Computed values

O9 Pb3 Ti2 Zr1 (Pmm2), biaxially strained by -1% in the (001) plane / PET-MAD-S 1.6 (machine-learned potential) / strain energy 1.458 meV atom⁻¹ / ⟨σ∥⟩ (tension positive) -1.673 GPa